Computed values

At the DFT-HSE06 level, a substitutional carbon impurity at the oxygen site adjacent to a substitutional nitrogen impurity at the oxygen site (C_O–N_O) in HfZrO4 (hafnium zirconium oxide) (No. 7) (polar orthorhombic phase, Hf and Zr in alternate (001) planes, charge 0, spin 1/2, on the O site with 2 Hf and 2 Zr at a mean 2.19 Å and the O site with 2 Hf and 2 Zr at a mean 2.19 Å, about C1 symmetry, nucleus: Zr with 6 O at 2.01 to 2.77 Å, 1 N at 2.17 Å and 1 C at 2.20 Å, 2.2 Å from the atom with the most spin) (remark: the isotropic part is numerically unsure by about 3 MHz; the isotropic part lacks core polarization) shows an isotropic ⁹¹Zr hyperfine coupling a of 8.66 MHz.

At the r2SCAN on HSE06 geometries level, a substitutional chlorine impurity at the oxygen site adjacent to a substitutional tantalum impurity at the zirconium site (Cl_O–Ta_Zr) in monoclinic ZrO2 (charge 0, spin 1, on the O site with 3 Zr at a mean 2.09 Å, about C1 symmetry, nucleus: Zr with 7 O at 2.05 to 2.28 Å, 3.19 Å from the atom with the most spin) (remark: hardly checked against measurements for such a metal; the isotropic part is numerically unsure by about 3 MHz; the isotropic part lacks core polarization; in a test radical the isotropic part was over 25% off the all-electron value) shows an isotropic ⁹¹Zr hyperfine coupling a of 4.45 MHz.

According to r2SCAN on HSE06 geometries, a substitutional calcium impurity at the hafnium site adjacent to a substitutional zirconium impurity at the hafnium site (Ca_Hf–Zr_Hf) in monoclinic HfO2 (No. 14) (charge -1, spin 1/2, about C1 symmetry, nucleus: Zr with 7 O at 1.95 to 2.30 Å, part of the defect, 3.83 Å from the atom with the most spin) (remark: this charge is never the stable one; the isotropic part is numerically unsure by about 3 MHz; the isotropic part lacks core polarization; in a test radical the isotropic part was over 25% off the all-electron value) has an isotropic ⁹¹Zr hyperfine coupling a of 0.21 MHz.

According to DD-PBE0 on HSE06 geometries, a substitutional lanthanum impurity at the aluminum site adjacent to a substitutional zirconium impurity at the aluminum site (La_Al–Zr_Al) in α-Al2O3 (charge -1, spin 1, about C1 symmetry, nucleus: Zr with 6 O at 2.08 to 2.24 Å, part of the defect and with the most spin) (remark: hardly checked against measurements for such a metal; much of the isotropic part may be the PAW potential's error; the isotropic part is numerically unsure by about 3 MHz; the orbital term is left out, and may be large; the isotropic part lacks core polarization) has an isotropic ⁹¹Zr hyperfine coupling a of 75.6 MHz.

According to r2SCAN on HSE06 geometries, a substitutional aluminum impurity at the silicon site adjacent to a substitutional aluminum impurity at the silicon site (Al_Si–Al_Si) in zircon (ZrSiO4) (charge -1, spin 1/2, about Cs symmetry, nucleus: Zr with 8 O at 2.08 to 2.32 Å, 2.22 Å from the atom with the most spin) (remark: this charge is never the stable one; the isotropic part is numerically unsure by about 3 MHz; the isotropic part lacks core polarization; in a test radical the isotropic part was over 25% off the all-electron value) has an isotropic ⁹¹Zr hyperfine coupling a of 7.58 MHz.

At the DFT-HSE06 level, a substitutional carbon impurity at the silicon site adjacent to a substitutional zirconium impurity at the silicon site (C_Si–Zr_Si) in alpha-quartz SiO2 (charge +1, spin 1/2, about C1 symmetry, nucleus: Zr with 4 O at 1.90 to 2.07 Å, part of the defect, 2.98 Å from the atom with the most spin) (remark: the isotropic part is numerically unsure by about 3 MHz; the isotropic part lacks core polarization) shows an isotropic ⁹¹Zr hyperfine coupling a of 0.80 MHz.